DFT results

Q: What does vdW-DF2 give for a Bi-for-Si substitution (Bi_Si) in Ti2SiN in P63/mmc (1 in 8)?
A: The density of states within about 0.4 eV of the Fermi level is 0.551 states/eV per atom.

Q: What does DFT-HSE06 give for the (100) surface of Y2Pd2Au in P4/mbm (14.8 Å film)?
A: The work function is 3.3 eV.

Task: estimate the SevenNet-0 (machine-learned potential) result for the neutral Si vacancy (V_Si) in Ti2WSi2 in P4/mbm (30-atom cell, from the pure elements).
Answer: formation energy 2.5 eV

Q: What does PET-OMat-S (machine-learned potential) give for ordered In0.6Ga0.4As0.4Sb0.6 in R3m?
A: The formation energy is -0.2 eV per atom.